Calculated properties

Crystal & Case & Theory & Remark & Result \\
\hline
bilayer of α-In2Se3-type Ga2Se3 (fourfold side up) on α-In2Se3-type Ga2Se3 (fourfold side down) sliding from AbBcA BaCcB to AbBcA CbAaC stacking & stacking order: bottom → top, anions: uppercase & rev-vdW-DF2 & the same calculation in r2SCAN+rVV10 missed its lab check; sensitive to the choice of valence shells & width of a shear domain wall in the Frenkel–Kontorova model 3.48 nm \\
C at an interstitial site near the interface between (11$\bar{2}$0)-oriented 4H-SiC and its SiO$_2$ overlayer & 0.9 Å into the amorphous SiO2 from interface 1, bonded to 1 C + 1 O at charge +2, bonded to 1 O at charge -2 & HISS & one site in one model; includes a wider rearrangement of the stack; the defect moves or rebonds away from this site; not converged with the cell's size; its depth differs with its charge; the same calculation in HSE06 missed its lab check & defect level (0/-2) above E$_V$ of 4H-SiC 3.63 eV \\
amorphous InGaZnO4 of low density (4.75 g/cm³) & Ga atom (bonded to 4 O; 3.17 Å from the defect) at interstitial H (charge -1; as H on metal; nearest metals Ga at 1.5 Å, In at 3.0 Å, Ga at 3.2 Å, Ga at 3.4 Å and Ga at 3.5 Å) & LAK on r2SCAN geometries & such values missed their lab check; a learned potential made the glass; usually not the lowest form at this charge & ⁷¹Ga quadrupolar coupling constant C_Q 23.4 MHz \\
the aqueous cleavage of the Si-O bond of Si(OH)3-OH by H2F3⁻ & 3 further explicit waters, etchant at 1 mol/L, associative path & r2SCAN-D4/SMD//B3LYP-D4 & this method missed its lab check; the change with temperature is unreliable & decadic logarithm of the Eyring–Polanyi rate per bond in s⁻¹ at 80 °C with etchant at 1 mol dm⁻³ 4.8 \\
gas-phase reaction SnCl4 + HF → SnFCl3 + HCl & - & transition-state theory on PBE0-D3(BJ) & not checked against measurements; the barrier from the reactants' complex may be much higher & log10 of the rate per molecule in s⁻¹ at a co-reactant partial pressure of 100 Pa and 200 °C -2.9; log10 of the rate per molecule in s⁻¹ at a co-reactant partial pressure of 100 Pa and 300 °C -1.8; log10 of the rate per molecule in s⁻¹ at a co-reactant partial pressure of 100 Pa and 400 °C -1.0 \\
an O vacancy in amorphous Ga-Zn oxide (Ga:Zn = 1:5) & 150-atom sample no. 4 & HSE06 (relaxed in HSE06) + transition-state theory with r2SCAN prefactors & a learned potential made the glass; not checked against measurements & activation energy of diffusion for the defect in the +2 charge state, 100–400 °C 1.44 eV; log10 of the diffusion pre-exponential factor D$_0$ in cm²/s, charge state +2, 100 to 400 °C -0.8 \\
Rh(111) with a terrace F coverage of 1.0 nm⁻² & etch step *RhF + *F → RhF2(g) (the Rh is an adatom, and takes F from the terrace), cell area 0.99 nm² & rev-vdW-DF2//r2SCAN+rVV10 & not checked against measurements; its electronic state is in doubt; r2SCAN+rVV10's magnetism here may be an artefact & energy of reaction to the adsorbed products, desorption energy not included -0.24 eV \\
aqueous cleavage of the B-O bond of B(OH)2-OSi(OH)3 (a cluster model of borosilicate glass) by NH2OH (by its O) & associative attack at 1 molar etchant, with 3 more water molecules included explicitly & ωB97M-V/SMD//B3LYP-D4 & this method missed its lab check & Gibbs energy ΔG of the post-reactive complex relative to the reactants at infinite separation (25 °C) 10.0 kJ/mol \\
CH3CH(CH3)NCH(O)CHNCH(CH3)CH3 adsorbed on Ni(111) & - & RPBE//rev-vdW-DF2 & the same calculation in rev-vdW-DF2 missed its lab check & formation energy ΔE$_f$ with respect to gaseous CH$_4$, NH$_3$, H$_2$O and H$_2$ 10.83 eV \\
nitrogen-on-oxygen substitutional defect in amorphous indium-gallium-zinc oxide (In:Ga:Zn molar ratio of 1:4:1) & oxygen site, original nearest neighbors: Ga 1.82 Å, Zn 1.96 Å, In 2.08 Å & HISS & a learned potential made the glass; not checked against measurements, and a related check on crystals missed; one site in one model & reaction energy ΔE for V_O (charge 0) + ½N$_2$ → filled site (charge -1) with E$_F$ at the conduction band minimum (negative if favourable) 0.05 eV; reaction energy ΔE for V_O (charge +2) + ½N$_2$ → filled site (charge -1) with E$_F$ at the conduction band minimum (negative if favourable) -2.39 eV \\
H/Ge(001)-(2×1) (fully covered apart from the reacting sites) & band of the Ge-Si stretch of SiH3 bonded to Ge (2 modes per cell) at the reacting site after the step Si2H6(g) → SiH3* + SiH3* (at the two atoms of one dimer (bare Ge and bare Ge)), simulation cell of 2.6 nm² & PBEsol & the product may have lower forms & harmonic band position averaged over modes with intensities as weights 337 cm^-1 \\
gas-phase ion-pair formation e⁻ + ZnCl2(OMe2) → ZnCl2⁻ + Me2O⁺ + e⁻ & - & PBE0-D3(BJ)//ωB97X-D3(BJ) & not checked against measurements & 0 K thermochemical threshold energy 9.14 eV \\
C$_2$H$_6$ adsorbed at the bare (010) face of β-Ga$_2$O$_3$ & intact molecule, surface coverage 0.73 nm^-2 & HSE06-D3//r2SCAN+rVV10 & the surface is metastable, as it has a lower form & adsorption energy, defined as E(adsorbate/surface) − E(surface) − E(free adsorbate) -0.57 eV \\
Ir(111)-(2×2)-O (θ = 1/4, fcc sites) & surface O atom (bonded to Ir, and to W of the adsorbate; 0.8 Å above the adsorbate-free surface's top heavy atom) beside intact adsorbed WCl5, adsorbate coverage of 0.98 per nm² & RPBE ΔSCF on r2SCAN+rVV10 geometries & its lab check passed, but had no case like this; a bond of the surface opens & O 1s binding energy (referenced to the Fermi level, calibrated to one measured line) 530.70 eV \\
polar orthorhombic HfO$_2$ containing Si on 3.12% of cation sites and uncompensated V_O on 3.12% of O sites & fully relaxed, single Hf$_{31}$SiO$_{62}$ SQS & r2SCAN+rVV10 & not checked against measurements & a-axis lattice parameter 5.229 Å; b 4.997 Å; c-axis lattice constant 5.005 Å \\
In- and Ta-codoped o-ZrO$_2$ (Pca2₁), In at 6.25% and Ta at 6.25% of the cation sublattice & fully relaxed at zero stress, one Zr$_{28}$In$_2$Ta$_2$O$_{64}$ special quasirandom structure, uniform switching path that exchanges the polar and spacer layers & HSE06 on r2SCAN+rVV10 geometries & not checked against measurements; may be too low, as this method's own top may lie elsewhere; another path to the same state is lower & activation barrier for ferroelectric switching 35.0 meV per formula unit \\
vanadium–rhodium neutral-atom pair in isolation & head-on approach along the lowest potential curve found, at the stated c.m. energy & scalar-relativistic ωB97M-V & not checked against measurements & minimum internuclear distance at a collision energy of 1 eV 1.567 Å; minimum internuclear distance at a collision energy of 3 eV 1.510 Å; minimum internuclear distance at a collision energy of 10 eV 1.389 Å; minimum internuclear distance at a collision energy of 30 eV 1.226 Å; minimum internuclear distance at a collision energy of 100 eV 1.006 Å; minimum internuclear distance at a collision energy of 300 eV 0.800 Å \\
gas-phase dissociative electron attachment e⁻ + GaH(NMe2)2 → GaH(NMe2) + NMe2⁻ & - & ωB97M-V//ωB97X-D3(BJ) & not checked against measurements & 0 K thermochemical threshold energy 2.72 eV \\
bare Mo(110) & ordered monolayer of the phosphonic acid C6H7O3P (R-PO(OH)2 → RPO3H* + ½ H2, R = phenyl), 4.09 molecules per nm², 2 per cell & optB88-vdW on rev-vdW-DF2 geometries & this kind of calculation missed its lab check; such changes were mostly too negative; noisy by about 0.05 eV & Φ$_{coated}$ − Φ$_{uncoated}$ -2.64 eV \\
O vacancy with 2 added H near the a-SiO$_2$/a-InGaZnO$_4$ interface (model 2) & in the amorphous SiO$_2$, 0.4 Å away from interface 1 & HSE06 & one site in one model; the passivant doesn't stay bonded at the defect; its depth differs with its charge & spin-only total magnetic moment of the supercell, charge state +4 0.00 μB \\
the gas-phase dissociation MoO2(OMe)⁻ → MoO(OMe) + O⁻ & - & ωB97M-V//ωB97X-D3(BJ) & not checked against measurements & 0 K dissociation energy 6.60 eV \\
extra potassium atom in amorphous SiO$_2$ with an OH content of one group per six Si atoms & q = +1, midgap Fermi level, mean over the most stable site in each supercell & DD-PBE0 on r2SCAN geometries & not checked against measurements; the glass is a bond-switching model & solution energy referenced to the isolated K atom -4.10 eV \\
gaseous Te(CF3)Cl & name: chloro(trifluoromethyl)tellurium & ωB97X-D3(BJ) & - & zero-point vibrational energy 0.411 eV; lowest harmonic vibrational frequency 42 cm^-1; maximum harmonic vibrational wavenumber 1191 cm^-1 \\
wurtzite AlN in which Mg replaces 18.8% of the cations and 6.25% of the N sites are left vacant for charge compensation & fully relaxed, single Al$_{39}$Mg$_9$N$_{45}$ SQS & HSE06 & the same calculation in r2SCAN+rVV10 missed its lab check & electromechanical coupling factor kt² 14.2 % \\